r2SCAN+rVV10 gives the etch step (*O)3SnF + HCl(g) → (*O)2SnClF···*OH (HCl adding across the Sn-O back bond; Sn in place of the reacting Si atom) on OH-terminated SiO₂(101) (α-cristobalite, single silanols, 4.9 OH nm⁻²) (simulation box with 1.63 nm² in-plane area) (remark: not checked against measurements) a binding energy of the reactant to the surface (negative if bound) of -0.50 eV, a relative energy of the product (separated reactants = 0) of -1.12 eV and a reaction energy at the most favourable site found (product relative to separated reactants) of -1.30 eV.

RPBE//r2SCAN+rVV10 predicts that the reaction Ge-H* + SiMe3(NMe2) → Ge-SiMe3* + HNMe2 (ligand exchange on a hydrogen-ended surface) on Ge(111):H with one H bonded to each outermost Ge (slab model with a 1.25 nm² lateral cell) (remark: not checked against measurements) has a binding energy before reaction (negative if bound) of 0.29 eV, a reaction energy with both reactants and products at infinite separation of 0.26 eV, an energy of reaction from isolated reactants to adsorbed products, before any product desorbs of 0.44 eV and an energy of desorption of the gaseous product of -0.19 eV.

ωB97M-V//r2SCAN+rVV10 predicts that the etch step (*Si)2(*SiH)SiH + MeOH(g) → (*Si)2(*SiH)Si(OCH3) + H2(g) (MeOH replacing H) on (2×1) Si(100) with H on every dimer atom, one each (periodic surface cell, 1.18 nm² in area) (remark: not checked against measurements) has an initial-state adsorption energy E_ads (negative values indicate binding) of -0.34 eV, an energy of the separated products relative to the separated reactants of -0.73 eV, an energy of reaction from the isolated reactants to the adsorbed products, without desorption of -0.80 eV and a ΔE_des of the gaseous product of 0.07 eV.

HSE06-D3(BJ)//r2SCAN+rVV10 gives the reaction Si3H8(g) → SiH(SiH3)2* + H* (dissociative adsorption; SiH(SiH3)2 goes to the Ge atom and H to the Si atom) at the two atoms of one dimer (bare Si and bare Ge) on bare Si(001)-2×1 surface (slab model with a 2.36 nm² lateral cell) (remark: not checked against measurements) a binding energy before reaction (negative if bound) of -1.09 eV and a product energy referenced to the separated reactants of -2.78 eV.

r2SCAN+rVV10 predicts that the reaction N-Zr(NMe2)3* + NH3 → N-Zr(NH2)(NMe2)2* + HNMe2 (co-reactant's ligand exchange; following N-H* + Zr(NMe2)4 → N-Zr(NMe2)3* + HNMe2; the grafted Zr is bonded to one NH and one NH2 of the surface) on beta-Si₃N₄ (0001) surface, 6.0 NH₂/nm² + 6.0 NH/nm² (slab model with a 1.50 nm² lateral cell) (remark: not checked against measurements) has a binding energy before reaction (negative if bound) of -0.70 eV, a reaction energy with both reactants and products at infinite separation of 0.22 eV, a ΔE_rxn from the separated reactants to the separated products, at the most favourable site found of -0.03 eV, an energy of reaction from isolated reactants to adsorbed products, before any product desorbs of -0.46 eV and an energy of desorption of the gaseous product of 0.68 eV.

RPBE//r2SCAN+rVV10 predicts that the etch step (*NH)2(*O)SiF + HF(g) → (*NH)(*O)SiF2 + *NH2 (HF breaking the Si-N back bond) on NH₂/OH/NH-terminated a-Si₂N₂O (1.7, 3.4 and 3.4 groups/nm², respectively) (Si–F = 1.59 Å, Si–O = 1.64 Å and Si–N = 1.69/1.71 Å at the reacting Si before scission of its 1.71 Å bond, 1.18 nm² supercell) (remark: not checked against measurements; one patch of a glass that a learned potential made; one site of one small amorphous model; the surface is metastable, as it has a lower form) has a binding energy of the reactant to the surface (negative if bound) of -0.36 eV.

rev-vdW-DF2//r2SCAN+rVV10 predicts that the reaction NH3(g) + CH3* → NH2* + CH4(g) (exchange with a surface group; the molecule's H atom bonds to the surface group's C atom, and the rest of the molecule stays on the surface) at a surface Al atom next to N on otherwise unpassivated GaN(10-10) surface (neighbouring N capped by H, 1.32 nm² simulation cell) (remark: not checked against measurements) has a binding energy before reaction (negative if bound) of -1.56 eV, a reaction energy with both reactants and products at infinite separation of -0.91 eV, an energy of reaction from isolated reactants to adsorbed products, before any product desorbs of -1.10 eV and an energy of desorption of the gaseous product of 0.19 eV.

RPBE//r2SCAN+rVV10 predicts that the reaction Ru(dmbd)(CO)3 → Ru(dmbd)(CO)2* + CO* (dissociative adsorption; dmbd = 2,3-dimethylbutadiene) on bare Mo(110) (1.12 nm² cell) (remark: not checked against measurements) has a binding energy before reaction (negative if bound) of -2.37 eV, a product energy referenced to the separated reactants of -2.20 eV and a reaction energy relative to the separated reactants, product at the best site found of -2.56 eV.